Calculated properties

- Al1 Ru2 Sn1 (P4/mmm): LDA (remark: doubtful: it includes the strain energy of another functional's geometry) mixing energy relative to RuAl and RuSn in the Pm-3m structure 6.511 meV per atom